Simulation summary

[vdW-DF] Ti₅Co₆Ta (Cmmm, #65): D(E) averaged from about 0.4 eV below to about 0.4 eV above EF = 1.174 states/eV per atom, spin polarization P close to the Fermi level = 16.44 %, largest atomic spin magnetic moment = 0.969 Bohr magnetons
[DFT (PBEsol)] Sn₃Zn₆In₂Sr₄Ge₅ (Fmm2, #42), +1.5% biaxial strain in the (001) plane, other dimensions held: D(E) averaged from about 0.4 eV below to about 0.4 eV above EF = 0.234 states/eV per atom, strain energy = 4.161 meV/atom, average in-plane stress (σxx + σyy)/2 (tensile > 0) = 1.833 GPa
[DFT-LDA] PtHf₃S₄Te₄ (P2/m, #10), +2% biaxial strain in the (100) plane: D(E) averaged from about 0.4 eV below to about 0.4 eV above EF = 0.283 states/eV per atom
[optPBE-vdW] NiCo₃MoSi₇ (Pmm2, #25): D(E) averaged from about 0.4 eV below to about 0.4 eV above EF = 0.324 states/eV per atom
[r2SCAN meta-GGA] ZnCo₃Mn₂ (P-3m1, #164): D(E) averaged from about 0.4 eV below to about 0.4 eV above EF = 0.907 states/eV per atom, spin polarization P close to the Fermi level = -25.17 %, largest atomic spin magnetic moment = 3.269 Bohr magnetons
[r2SCAN meta-GGA] Ni₂Co₂IrSi₁₀ (R3m, #160): D(E) averaged from about 0.4 eV below to about 0.4 eV above EF = 0.202 states/eV per atom
[BEEF-vdW] Bi₄Ti (Ibam, #72): D(E) averaged from about 0.4 eV below to about 0.4 eV above EF = 0.751 states/eV per atom
[BEEF-vdW] Ga₃AlPt₄Mg₂ (C2, #5): D(E) averaged from about 0.4 eV below to about 0.4 eV above EF = 0.359 states/eV per atom
[r2SCAN meta-GGA] AlPt₆Mg₅ (Immm, #71): D(E) averaged from about 0.4 eV below to about 0.4 eV above EF = 0.216 states/eV per atom, GH = 73.97 GPa, Hill-averaged Young's modulus = 190.3 GPa, Hill-averaged Poisson ratio = 0.286, polycrystalline longitudinal elastic wave velocity vl = 4.536 km s⁻¹, polycrystalline transverse sound velocity = 2.483 km s⁻¹
[DFT (PBEsol)] CoPt₆Si₇ (P4/mmm, #123): D(E) averaged from about 0.4 eV below to about 0.4 eV above EF = 0.431 states/eV per atom
[DFT (PBEsol)] BiIn₂Zr₁₂Sb (Fm-3, #202): D(E) averaged from about 0.4 eV below to about 0.4 eV above EF = 1.201 states/eV per atom
[DFT-LDA] Mo₆NbTa₅ (Immm, #71), -4.5% biaxial strain in the (100) plane, other dimensions held: D(E) averaged from about 0.4 eV below to about 0.4 eV above EF = 0.599 states/eV per atom
[r2SCAN meta-GGA] Zn₄IrMn (C2/m, #12), +0.5% uniaxial strain along [100]: D(E) averaged from about 0.4 eV below to about 0.4 eV above EF = 0.226 states/eV per atom, largest atomic spin magnetic moment = 4.000 Bohr magnetons, strain energy = 0.186 meV/atom, uniaxial stress (tension positive) = 0.891 GPa
[DFT-LDA] Sn₅Se₆ (R-3m, #166), +1% biaxial strain in the (0001) plane: D(E) averaged from about 0.4 eV below to about 0.4 eV above EF = 0.458 states/eV per atom
[HSE06 hybrid DFT] InSb (Cmcm), +4.5% shear strain between [010] and [100]: D(E) averaged from about 0.4 eV below to about 0.4 eV above EF = 0.336 states/eV per atom
[r2SCAN+D3(BJ)] MoNbSe₄ (P-3m1, #164), +1.5% uniaxial strain along [11-20], other dimensions held: D(E) averaged from about 0.4 eV below to about 0.4 eV above EF = 0.383 states/eV per atom, strain energy = 2.340 meV/atom, uniaxial stress (tension positive) = 2.423 GPa